Formula; Symmetry; Theory; CIELAB lightness L*; CIE 1976 a* coordinate; b*; C*_ab
Pt6AgZn10; P-31m; DFT (r2SCAN); 85; 4; 9; 10
PdTeI; P42/mmc; r²SCAN+rVV10; 77; 1; 2; 2
Sc3SnCN; P-3m1; DFT (r2SCAN); 74; 1; 7; 7
Ba2IrZn; Amm2; DFT (r2SCAN); 75; 3; 1; 3
BaPt2Al; Pmmn; DFT (r2SCAN); 78; 4; 5; 7
MoAs2; C2/m; DFT (r2SCAN); 74; 2; -3; 4
NiMnTe; F-43m; DFT (r2SCAN); 74; -2; -3; 4
BaPdAuGa2; P4/nmm; DFT (r2SCAN); 86; -2; 12; 12
In4Bi; Cmce; r²SCAN+rVV10; 91; 1; 0.00; 1
MgNi2Ga2; P4/mbm; DFT (r2SCAN); 79; 3; 10; 11
BaLaPt8B2; P6/mmm; DFT (r2SCAN); 79; 2; 4; 4
La2Ru3IrGe4; P-4m2; DFT (r2SCAN); 73; -3; 6; 6
CaLa2BiN; P4/mmm; r²SCAN+rVV10; 49; 2; -22; 22
La2Rh2Ir3B4; Fmmm; DFT (r2SCAN); 75; 3; 7; 8
La2Ni3PdP4; P-4m2; DFT (r2SCAN); 73; 4; 0.00; 4
La2IrAu3Ga4; P-4m2; DFT (r2SCAN); 79; -1; 6; 6